Task: estimate the ωB97X-D3(BJ) result for the gas-phase oxidative addition Ru(cymene) + H2 → RuH2(cymene) (cymene: p-cymene).
Answer: internuclear distance R(H–H) of the broken bond in the product structure 1.91 angstrom, product Mayer bond order (MBO) for the broken H–H bond 0.02, product Ru-H bond length (bond formed by the reaction) 1.60 angstrom, BO_Mayer(Ru–H) of the new bond in the product 0.91 and Hirshfeld charge of the ruthenium atom in the product 0.25 e

Q: What does ωB97X-D3(BJ) give for the TS of the oxidative addition IrCl(CO)$_3$(g) + H$_2$(g) → IrH$_2$Cl(CO)$_3$(g) (on the singlet potential energy surface)?
A: The length of the breaking H–H bond is 0.93 angstrom, the H-H Mayer bond order (breaking bond) is 0.59, the length of the forming Ir–H bond is 1.76 angstrom and the Mayer bond order between the bond-forming Ir and H atoms is 0.36.

Task: estimate the ωB97X-D3(BJ) result for an intermediate species in the vapor-phase oxidative addition IrCl3 + H2 → IrH2Cl3 (triplet state, old and new bonds both present).
Answer: H···H separation for the bond broken by the reaction 0.89 angstrom, Mayer bond order of the H-H bond cleaved in the reaction 0.56, Ir-H internuclear distance for the bond formed in going from reactants to products 1.73 angstrom and Mayer bond index of the Ir-H bond that the reaction creates 0.39

Task: estimate the ωB97X-D3(BJ) result for the gas-phase oxidative addition Rh(hfac)(CO)2 + H2 → RhH2(hfac)(CO)2 (hfac: hexafluoroacetylacetonate).
Answer: internuclear distance R(H–H) of the broken bond in the product structure 2.02 angstrom, product Mayer bond order (MBO) for the broken H–H bond 0.02, Rh-H distance (shorter new bond in the product) 1.53 Å, Rh-H Mayer bond order (shorter new bond in the product) 0.90, Rh-H distance (longer new bond in the product) 1.55 Å and Rh-H Mayer bond order (longer new bond in the product) 0.89

Q: What does ωB97X-D3(BJ) give for the transition state of the gas-phase protolysis MoH2Cp2 + CH3OH → MoH(CH3O)Cp2 + H2 (on the singlet potential energy surface)?
A: The r_H–H (bond being formed) is 1.00 angstrom and the Mayer BO (H-H, forming) is 0.55.

Task: estimate the ωB97X-D3(BJ) result for the reactant complex of the gas-phase protolysis WH2Cp2 + CH3OH → WH(CH3O)Cp2 + H2 (singlet spin state).
Answer: hydrogen–hydrogen distance for the bond formed by the reaction 1.91 angstrom and H–H Mayer bond order (bond formed in the reaction) 0.02

Task: estimate the ωB97X-D3(BJ) result for the addition VOCl$_3$(g) + H$_2$(g) → VH(OH)Cl$_3$(g).
Answer: internuclear distance R(H–H) of the broken bond in the product structure 3.15 angstrom, product Mayer bond order (MBO) for the broken H–H bond 0.00, product V-H bond length (bond formed by the reaction) 1.54 angstrom, BO_Mayer(V–H) of the new bond in the product 0.86, product H-O bond length (bond formed by the reaction) 0.97 angstrom and BO_Mayer(H–O) of the new bond in the product 0.91

Task: estimate the ωB97X-D3(BJ) result for an intermediate in the oxidative addition reaction Ni(PF$_3$)$_3$ + H$_2$ → NiH$_2$(PF$_3$)$_3$ in the gas phase (singlet state, old and new bonds both present).
Answer: H···H separation for the bond broken by the reaction 0.83 angstrom, Mayer bond order of the H-H bond cleaved in the reaction 0.69, Ni-H internuclear distance for the bond formed in going from reactants to products 1.65 angstrom and Mayer bond index of the Ni-H bond that the reaction creates 0.29

Task: estimate the ωB97X-D3(BJ) result for the gas-phase oxidative addition RuCl4 + H2 → RuH2Cl4 (remark: a structure keeps a stray imaginary mode; spin-contaminated; a species has a lower, rearranged form; the bond is only partly broken in the product).
Answer: internuclear distance R(H–H) of the broken bond in the product structure 1.05 angstrom, product Mayer bond order (MBO) for the broken H–H bond 0.34, product Ru-H bond length (bond formed by the reaction) 1.58 angstrom, BO_Mayer(Ru–H) of the new bond in the product 0.61 and Hirshfeld charge of the ruthenium atom in the product 0.54 e

Q: What does ωB97X-D3(BJ) give for the transition state of the gas-phase reaction MoH2Cp2 + Si(OH)(OSiH3)3 → MoH(OSi(OSiH3)3)Cp2 + H2 (singlet path; second reactant: a molecular model of a lone silanol; surface modeled: silica)?
A: The r_H–H (bond being formed) is 0.79 angstrom and the Mayer BO (H-H, forming) is 0.77.

Q: What does ωB97X-D3(BJ) give for the transition state of the gas-phase oxidative addition IrH(CO)3 + H2 → IrH3(CO)3 (singlet path)?
A: The length of the breaking H–H bond is 0.77 angstrom, the H-H Mayer bond order (breaking bond) is 0.92, the Ir-H distance (shorter forming bond) is 2.35 Å, the Ir-H Mayer bond order (shorter forming bond) is 0.08, the Ir-H distance (longer forming bond) is 2.84 Å and the Ir-H Mayer bond order (longer forming bond) is 0.05.

Task: estimate the ωB97X-D3(BJ) result for the encounter complex in the gas-phase protolytic reaction of SiHCl3 with (CH3)2NNH2 yielding SiCl3NHN(CH3)2 and H2 (singlet state).
Answer: hydrogen–hydrogen distance for the bond formed by the reaction 2.14 angstrom and H–H Mayer bond order (bond formed in the reaction) 0.00

Q: What does ωB97X-D3(BJ) give for the reactant complex of the gas-phase oxidative addition Ir(acac)(CO) + H2 → IrH2(acac)(CO) (singlet; acac: acetylacetonate)?
A: The H···H separation for the bond broken by the reaction is 0.76 angstrom, the Mayer bond order of the H-H bond cleaved in the reaction is 0.96, the bond distance d_Ir–H of the shorter bond created by the reaction is 2.98 angstrom, the MBO of the shorter Ir–H bond formed by the reaction is 0.04, the Ir–H distance for the longer bond formed in the reaction is 3.68 angstrom and the Ir–H bond order (Mayer) for the longer of the bonds formed in the reaction is 0.03.

Q: What does ωB97X-D3(BJ) give for gas-phase H$_2$ activation by Ir(acac) leading to the oxidative addition product IrH$_2$(acac) (acac: acetylacetonate)?
A: The internuclear distance R(H–H) of the broken bond in the product structure is 1.58 angstrom, the product Mayer bond order (MBO) for the broken H–H bond is 0.08, the product Ir-H bond length (bond formed by the reaction) is 1.56 angstrom, the BO_Mayer(Ir–H) of the new bond in the product is 0.90 and the Hirshfeld charge of the iridium atom in the product is 0.14 e.

Task: estimate the ωB97X-D3(BJ) result for the gas-phase oxidative addition of H2 to RhCl3 to form RhH2Cl3.
Answer: bond length r(H–H) for the reacting bond of reactant 2 0.76 angstrom and Mayer bond order for the H-H bond of the second reactant that undergoes reaction 1.00

Q: What does ωB97X-D3(BJ) give for the transition state of the gas-phase oxidative addition MoCp(CO)(NO) + H2 → MoH2Cp(CO)(NO) (quintet path, step 1 of 2)?
A: The H···H separation for the bond broken by the reaction is 0.77 angstrom, the Mayer bond order of the H-H bond cleaved in the reaction is 0.86, the bond distance d_Mo–H of the shorter bond created by the reaction is 2.35 angstrom, the MBO of the shorter Mo–H bond formed by the reaction is 0.12, the Mo–H distance for the longer bond formed in the reaction is 2.38 angstrom and the Mo–H bond order (Mayer) for the longer of the bonds formed in the reaction is 0.12.

Q: What does ωB97X-D3(BJ) give for the transition state of the gas-phase silylation SiH2Cl2 + SiHCl3 → SiHCl2SiCl3 + H2 (singlet path)?
A: The r_H–H (bond being formed) is 0.98 angstrom and the Mayer BO (H-H, forming) is 0.39.

Q: What does ωB97X-D3(BJ) give for the transition state of the gas-phase addition MoOCl4 + H2 → MoH(OH)Cl4 (singlet path)?
A: The length of the breaking H–H bond is 1.06 angstrom, the H-H Mayer bond order (breaking bond) is 0.30, the length of the forming Mo–H bond is 1.76 angstrom, the Mayer bond order between the bond-forming Mo and H atoms is 0.62, the length of the forming H–O bond is 1.25 angstrom and the Mayer bond order between the bond-forming H and O atoms is 0.39.

Task: estimate the ωB97X-D3(BJ) result for the abstraction B(CH$_3$)$_3$(g) + H(g) → B(CH$_2$)(CH$_3$)$_2$(g) + H$_2$(g).
Answer: interatomic distance for the second product's new H-H bond 0.76 angstrom and Mayer BO (new H-H bond, product 2) 1.00

Task: estimate the ωB97X-D3(BJ) result for the addition MoO$_2$Cl$_2$(g) + H$_2$(g) → Mo(OH)$_2$Cl$_2$(g).
Answer: internuclear distance R(H–H) of the broken bond in the product structure 4.20 angstrom, product Mayer bond order (MBO) for the broken H–H bond 0.00, product H-O bond length (bond formed by the reaction) 0.97 angstrom, BO_Mayer(H–O) of the new bond in the product 0.94 and Hirshfeld charge of the molybdenum atom in the product 0.76 e

Task: estimate the ωB97X-D3(BJ) result for an intermediate species in the vapor-phase oxidative addition RuCl2(CO)2 + H2 → RuH2Cl2(CO)2 (singlet, both breaking and forming bonds present).
Answer: H···H separation for the bond broken by the reaction 0.80 angstrom, Mayer bond order of the H-H bond cleaved in the reaction 0.72, Ru-H internuclear distance for the bond formed in going from reactants to products 1.89 angstrom and Mayer bond index of the Ru-H bond that the reaction creates 0.23

Q: What does ωB97X-D3(BJ) give for the transition state of the gas-phase reaction MoH2Cp2 + HOSiH2OSiH2OH → MoH(OSiH2OSiH2OH)Cp2 + H2 (singlet path; second reactant: a molecular model of a pair of neighbouring silanols; surface modeled: silica)?
A: The r_H–H (bond being formed) is 0.78 angstrom and the Mayer BO (H-H, forming) is 0.79.

Q: What does ωB97X-D3(BJ) give for the gas-phase addition Mo((CH3)3CN)2(N(CH3)2)2 + H2 → MoH((CH3)3CNH)((CH3)3CN)(N(CH3)2)2?
A: The internuclear distance R(H–H) of the broken bond in the product structure is 3.66 angstrom, the product Mayer bond order (MBO) for the broken H–H bond is 0.00, the product Mo-H bond length (bond formed by the reaction) is 1.68 angstrom, the BO_Mayer(Mo–H) of the new bond in the product is 0.91, the product H-N bond length (bond formed by the reaction) is 1.01 angstrom and the BO_Mayer(H–N) of the new bond in the product is 0.94.

Q: What does ωB97X-D3(BJ) give for the gas-phase addition TS for OsO$_4$ + H$_2$ → OsO$_2$(OH)$_2$ (on the singlet potential energy surface)?
A: The length of the breaking H–H bond is 0.91 angstrom, the H-H Mayer bond order (breaking bond) is 0.64, the length of the forming H–O bond is 1.48 angstrom and the Mayer bond order between the bond-forming H and O atoms is 0.25.